Relaxed structures from a DFT study of Pd on Si's site in SiGe (F-43m); an ordered alloy

They can include metastable forms, forms that only their symmetry keeps from distorting, and reference structures, such as a clean host or a free molecule. Many lattices were held, and may come from another functional. Learned potentials proposed many of the starting structures, and made any amorphous part.

A supercell with the defect (108 Ge, 1 Pd and 107 Si atoms, charge +2), relaxed in r2SCAN:
216
Lattice="-0.0001 0 -16.6403 16.6402 0 0.0001 0 -16.6402 0" pbc="T T T"
Ge 2.749 -13.839 -16.588
Ge -0.002 -11.092 -16.633
Ge 8.315 -2.769 -16.635
Si 12.48 -15.253 -15.253
Si 6.929 -15.22 -15.257
Si 15.251 -12.482 -15.256
Si 1.388 -9.704 -15.256
Si 12.481 -9.703 -15.253
Si 4.16 -6.933 -15.253
Si 9.706 -6.929 -15.254
Si 15.25 -6.934 -15.253
Si 6.929 -4.158 -15.258
Si 12.476 -4.16 -15.254
Si 4.128 -1.382 -15.258
Si 9.705 -1.382 -15.258
Si 1.379 -15.28 -15.242
Si 4.188 -12.47 -15.24
Si 9.716 -12.473 -15.245
Si 6.94 -9.698 -15.247
Si 1.379 -4.169 -15.246
Si 15.245 -1.393 -15.247
Ge 5.548 -13.863 -13.85
Ge 11.097 -13.868 -13.865
Ge 16.635 -13.855 -13.861
Ge 2.762 -11.088 -13.861
Ge 8.322 -11.091 -13.865
Ge 13.865 -11.09 -13.865
Ge 5.547 -8.316 -13.865
Ge 11.093 -8.316 -13.868
Ge 16.637 -8.319 -13.865
Ge 2.774 -5.55 -13.865
Ge 8.321 -5.543 -13.866
Ge 13.863 -5.546 -13.868
Ge 5.551 -2.769 -13.871
Ge 11.09 -2.774 -13.866
Ge 16.637 -2.775 -13.865
Ge 2.77 -0.001 -13.851
Ge 8.316 -0.005 -13.871
Ge 13.863 -0.001 -13.865
Si 4.16 -15.253 -12.472
Si 15.251 -15.263 -12.479
Si 9.703 -15.247 -12.484
Si 1.389 -12.482 -12.476
Si 6.942 -12.473 -12.471
Si 12.48 -12.48 -12.479
Si 4.169 -9.704 -12.479
Si 9.708 -9.703 -12.479
Si 15.253 -9.707 -12.479
Si 1.386 -6.933 -12.479
Si 6.933 -6.929 -12.481
Si 12.479 -6.932 -12.48
Si 4.154 -4.155 -12.485
Si 9.706 -4.159 -12.481
Si 15.249 -4.161 -12.479
Si 1.379 -1.395 -12.471
Si 6.929 -1.382 -12.482
Si 12.476 -1.386 -12.481
Ge 2.773 -13.867 -11.088
Ge 8.322 -13.868 -11.09
Ge 13.868 -13.862 -11.092
Ge 5.547 -11.092 -11.089
Ge 11.094 -11.089 -11.093
Ge 16.638 -11.091 -11.091
Ge 2.768 -8.321 -11.092
Ge 8.319 -8.316 -11.094
Ge 13.865 -8.318 -11.093
Ge 5.546 -5.543 -11.097
Ge 11.092 -5.546 -11.095
Ge 16.636 -5.547 -11.093
Ge 2.774 -2.775 -11.09
Ge 8.321 -2.774 -11.097
Ge 13.863 -2.773 -11.094
Ge -0.001 0 -11.089
Ge 5.547 -0.001 -11.089
Ge 11.09 0.001 -11.097
Si 1.385 -15.253 -9.706
Si 6.934 -15.253 -9.707
Si 12.478 -15.258 -9.709
Si 4.159 -12.478 -9.706
Si 9.708 -12.48 -9.707
Si 15.253 -12.48 -9.705
Si 1.387 -9.707 -9.705
Si 6.934 -9.703 -9.706
Si 12.48 -9.706 -9.707
Si 4.165 -6.931 -9.709
Si 9.707 -6.932 -9.708
Si 15.253 -6.934 -9.707
Si 1.386 -4.161 -9.707
Si 6.933 -4.16 -9.711
Si 12.479 -4.16 -9.708
Si 4.16 -1.387 -9.707
Si 9.706 -1.386 -9.711
Si 15.25 -1.387 -9.706
Ge 0.001 -13.867 -8.319
Ge 5.548 -13.867 -8.324
Ge 11.094 -13.862 -8.319
Ge 2.774 -11.094 -8.319
Ge 8.322 -11.09 -8.322
Ge 13.867 -11.091 -8.32
Ge 5.546 -8.322 -8.318
Ge 11.094 -8.318 -8.322
Ge 16.637 -8.32 -8.32
Ge 2.768 -5.548 -8.319
Ge 8.319 -5.546 -8.324
Ge 13.865 -5.547 -8.322
Ge 5.547 -2.775 -8.324
Ge 11.093 -2.773 -8.324
Ge 16.637 -2.775 -8.322
Ge 2.773 -0.001 -8.324
Ge 8.322 -0.001 -8.324
Ge 13.869 0 -8.318
Si 4.159 -15.253 -6.94
Si 9.707 -15.263 -6.935
Si 15.254 -15.249 -6.933
Si 1.383 -12.476 -6.935
Si 6.931 -12.482 -6.935
Si 12.482 -12.481 -6.933
Si 4.155 -9.707 -6.933
Si 9.707 -9.707 -6.933
Si 15.253 -9.706 -6.934
Si 1.387 -6.935 -6.934
Si 6.934 -6.934 -6.937
Si 12.48 -6.934 -6.934
Si 4.169 -4.161 -6.935
Si 9.708 -4.161 -6.938
Si 15.253 -4.16 -6.933
Si 1.388 -1.384 -6.935
Si 6.939 -1.393 -6.941
Si 12.48 -1.387 -6.937
Ge 2.775 -13.868 -5.554
Ge 8.325 -13.855 -5.551
Ge 8.322 -8.319 -5.55
Ge 11.093 -5.547 -5.551
Ge 2.762 -2.779 -5.552
Ge 5.548 -0.001 -5.561
Ge 13.868 -13.867 -5.546
Ge 0 -11.093 -5.547
Ge 5.554 -11.092 -5.548
Ge 11.096 -11.091 -5.549
Ge 2.774 -8.321 -5.546
Ge 13.867 -8.32 -5.549
Ge 5.547 -5.551 -5.548
Ge 16.637 -5.55 -5.549
Ge 8.322 -2.775 -5.55
Ge 13.865 -2.775 -5.55
Ge 11.098 0 -5.548
Ge 16.638 -0.008 -5.549
Si 6.944 -15.28 -4.167
Si 12.481 -15.253 -4.162
Si 1.389 -15.239 -4.157
Si 4.145 -12.483 -4.156
Si 9.711 -12.482 -4.158
Si 15.251 -12.476 -4.163
Si 1.383 -9.704 -4.164
Si 6.931 -9.705 -4.158
Si 12.482 -9.707 -4.16
Si 4.16 -6.934 -4.162
Si 9.708 -6.933 -4.16
Si 15.253 -6.935 -4.16
Si 1.389 -4.164 -4.158
Si 6.941 -4.168 -4.167
Si 12.48 -4.161 -4.16
Si 4.186 -1.398 -4.168
Si 9.715 -1.394 -4.167
Si 15.251 -1.384 -4.158
Ge 11.098 -13.867 -2.773
Ge 16.633 -13.868 -2.772
Ge 5.598 -13.841 -2.797
Ge 2.775 -11.086 -2.772
Ge 8.326 -11.088 -2.784
Ge 13.868 -11.094 -2.773
Ge 0.001 -8.32 -2.773
Ge 5.548 -8.316 -2.773
Ge 11.094 -8.321 -2.778
Ge 2.774 -5.551 -2.773
Ge 8.322 -5.55 -2.772
Ge 13.867 -5.548 -2.778
Ge 5.548 -2.789 -2.777
Ge 11.097 -2.775 -2.772
Ge 16.635 -2.779 -2.784
Ge 2.747 -0.051 -2.799
Ge 8.336 -0.001 -2.777
Ge 13.863 -0.001 -2.773
Si 9.715 -15.253 -1.387
Si 15.247 -15.253 -1.387
Pd 4.135 -15.23 -1.41
Si 1.39 -12.483 -1.401
Si 6.946 -12.471 -1.359
Si 12.481 -12.478 -1.387
Si 4.159 -9.699 -1.387
Si 9.708 -9.704 -1.377
Si 15.254 -9.707 -1.392
Si 1.385 -6.934 -1.387
Si 6.934 -6.933 -1.387
Si 12.478 -6.931 -1.382
Si 4.16 -4.168 -1.387
Si 9.702 -4.155 -1.393
Si 15.251 -4.161 -1.377
Si 1.378 -1.399 -1.36
Si 6.929 -1.382 -1.419
Si 12.48 -1.387 -1.387
Ge 8.336 -13.863 0.001
Ge 13.863 -13.867 0.001
Ge 5.548 -11.078 0.001
Ge 11.098 -11.092 0
Ge 2.774 -8.316 0.001
Ge 8.322 -8.316 0.001
Ge 13.869 -8.322 0
Ge -0.001 -5.551 0
Ge 5.548 -5.551 0.001
Ge 11.09 -5.543 -0.001
Ge 2.77 -2.789 0.001
Ge 13.863 -2.775 0.001
Ge 5.548 0.001 0.001
Ge 11.098 -0.001 0.001
Ge 16.626 -0.001 0.001
